DFT results

crystal; space group; functional; remark; surface energy [J/m²]
As2Se4Si(112); Cm; r2SCAN+rVV10; may be polar; 0.3